First-principles data

Compound & Symmetry & System & Theory & Result \\
\hline
AgNpH2Cl8 & P-1 & - & r²SCAN+rVV10 shifted to the HSE06 gap & calculated excess of the optical onset over the energy gap 0.00 eV; direct absorption edge (α = 10 μm⁻¹) 1.54 eV; linear absorption coefficient (direct transitions, 589 nm) 2.2 per μm; ideal solar conversion efficiency of a 0.5 micron thick PV cell without phonon-assisted absorption 29.8 % \\
LuCl3 & C2/m & - & HSE06 & calculated electronic band gap 6.16 eV \\
Ti3Cu3Ga2 & Pmmm & - & r2SCAN & reflectance at a wavelength of 450 nm 44 %; reflectance at a wavelength of 550 nm 50 %; reflectance at a wavelength of 633 nm 52 %; reflectance at a wavelength of 650 nm 52 % \\
Co(AsF6)2 & P-1 & - & r²SCAN+U+rVV10 & linear pressure coefficient of E_g -13.5 meV/GPa; calculated bandgap volume deformation potential α_V 0.37 eV; calculated V(∂E_g^dir/∂V) 0.36 eV; d ln M/d ln V -0.01; bulk modulus B 27.3 GPa \\
BaNdCuO2(BO3) & P4bm & - & r2SCAN & in-plane (ab) hole effective mass 0.40 m_e \\
La5In2Sn2 & Cmce & 119Sn Mössbauer spectrum & r2SCAN & isomer shift at Sn nuclei (CaSnO3 or SnO2 standard) 1.89 mm/s; Sn quadrupole splitting -1.27 mm/s; main component V_zz of the EFG tensor at Sn 15.3 ×10²¹ V/m²; η of the EFG at Sn 0.17 \\
SrCo2AsP & I4mm & - & r2SCAN & mean interband ε″ (800–2500 nm) 21 \\
Ca2MnPaO6 & P21/c & - & r²SCAN+U & b-axis electron effective mass 3.2 m_e; electron m* (∥ a) 3.2 m_e \\
Ba2CuGa3Al4 & P-4m2 & - & r2SCAN & unscreened intraband plasma energy 3.68 eV; minimum unscreened plasma energy over polarizations 2.45 eV; energy of the lowest-lying plasmon 12.05 eV; percentage of solar radiation absorbed by an opaque slab 42 %; visible transmittance T_vis at a film thickness of 10 nm 18 %; hyperbolic bandwidth 0.00 eV \\
AgAu7In2Bi2 & C2/m & - & r2SCAN & bulk resistivity times mean free path along the axis where the product is largest 23.6 ×10⁻¹⁶ Ω m² \\
K5AuO2Br2 & Pbam & - & r²SCAN+rVV10 & magnitude of e²qQ/h at the Br site 11.9 MHz; frequency of the uppermost Br NQR line 6.10 MHz \\
BaAuGeTe3 & P21/m & - & r²SCAN+rVV10 & electron occupation of the 4p subshell per germanium atom 2.2; electron occupation of the 5s subshell per tellurium atom 1.8; occupied Te 5s band center relative to the Fermi level -10.92 eV; electron occupation of the 5p subshell per tellurium atom 4.6; occupied Te 5p band center relative to the Fermi level -2.28 eV \\
Zr2PTe2 & R-3m & - & r²SCAN+rVV10 & elastic stiffness constant C11 133 GPa; elastic stiffness constant C12 32.9 GPa; elastic stiffness constant C13 17.1 GPa; elastic stiffness constant C33 51.2 GPa; elastic stiffness constant C44 18.9 GPa; elastic stiffness constant C14 -6.8 GPa \\
CsHgPaCl6 & P-31c & - & r²SCAN+rVV10 & atomic volume 35.6 Å³/atom \\
ordered Na2Se0.8S0.2 & I4/m & - & r²SCAN+rVV10 & main component V_zz of the EFG tensor at Se -0.55 ×10²¹ V/m²; η of the EFG at Se 0.95; main component V_zz of the EFG tensor at S -0.015 ×10²¹ V/m²; η of the EFG at S 0.00; magnitude of e²qQ/h at the S site 0.025 MHz; frequency of the uppermost S NQR line 0.013 MHz \\
γ′-Ni3Al & Pm-3m & - & r2SCAN & DOS at the Fermi level 0.51 per eV per atom \\